1. tetragonal Fe4IrPdSi2 (P-4m2, #115): r2SCAN magnetic moment per atom 1.34 μB/atom
2. MgPb3Sn2Se6 (P3m1), +2% uniaxial strain along [11-20]: r2SCAN unit-cell edge length a 4.246 Å, c 20.84 Å, crystal density 6.839 g cm⁻³, average nearest-neighbour interatomic distance 2.967 Å, minimum first-shell distance around Se 2.800 Å, longest center-to-vertex distance in the Se coordination polyhedron 3.106 Å
3. rhombohedral Ca3SO6 (R-3, #148): TASK conduction-band effective mass 0.89 mₑ
4. trigonal W2V2S5Te3 (P3m1, #156): HSE06+D3(BJ) computed band gap 0.00 eV